Within ωB97M-V/SMD//B3LYP-D4, the first transition state (TS1) in the aqueous reaction of H2O with SiF3-OSi(OH)3 (SiO2 model cluster, Si-O bond cleavage) (no further explicit waters, etchant at 1 mol/L, associative path; at this point: Si-O forms) is found to have a Si(central)–O(leaving) Wiberg index of 0.74, an IAO charge on the central Si atom of 2.09 e, an intrinsic atomic orbital (IAO) charge of the departing oxygen of -1.02 e and a Wiberg index for the partially formed Si-O bond of 0.23.
the first transition state in the aqueous cleavage of the Si-O bond of Si(C6H5)(OH)2-OSiH3 (a cluster model of a low-k film or a silane's monolayer) by OH⁻ (3 further explicit waters, etchant at 1 mol/L, associative path; at this point: Si-O forms) was studied in ωB97M-V/SMD//B3LYP-D4, where its Si(central)–O(leaving) Wiberg index equals 0.64, its IAO charge on the central Si atom equals 1.80 e, its intrinsic atomic orbital (IAO) charge of the departing oxygen equals -1.02 e and its Wiberg index for the partially formed Si-O bond equals 0.20.